Computed values

famatinite Cu<sub>3</sub>S<sub>4</sub>Sb (I-42m, no. 121), I at the S position (I<sub>S</sub>), 1 in every 16 substituted / r²SCAN+SOC / DOS within ~0.4 eV of E<sub>F</sub> 0.299 states/eV per atom
AuS<sub>2</sub>ScSeSn (Cmcm, no. 63), As at the Se position (As<sub>Se</sub>), 1 in every 6 substituted / r2SCAN meta-GGA (remark: doubtful) / total magnetic moment per cell 0.250 μB / largest atomic spin magnetic moment 0.053 μB
BiO<sub>12</sub>Sc<sub>2</sub>Y<sub>5</sub> (P1, no. 1) / SevenNet-0 (machine-learned potential) / formation energy per atom -3.3 eV/atom
PtRhW (I4mm, no. 107), (1 1 0) slab, 3.9 Å thin film / r2SCAN meta-GGA / WF 4.9 eV
CuMg<sub>4</sub>Rh (I422, no. 97), (1 0 0) slab, 6.3 Å thin film / PET-MAD-S 1.6 (machine-learned potential) / surface energy per unit area 1.4 J/m2
InPd<sub>2</sub>Sr (R-3m, no. 166) / r2SCAN meta-GGA / DOS within ~0.2 eV of E<sub>F</sub> 0.470 states/eV per atom
AuRu<sub>2</sub>Y<sub>3</sub> (P4/mmm, no. 123), (1 1 0) slab, 4.8 Å thin film / r2SCAN meta-GGA (remark: doubtful) / DOS within ~0.2 eV of E<sub>F</sub> 0.633 states/eV per atom
Cd<sub>2</sub>Mg<sub>2</sub>S<sub>3</sub>Se (P3m1, no. 156), In at the Cd position (In<sub>Cd</sub>) (next to 1 S and 3 Se), 1 in every 8 substituted / DFT-LDA (remark: doubtful) / total magnetic moment per cell 0.000 μB / largest atomic spin magnetic moment 0.000 μB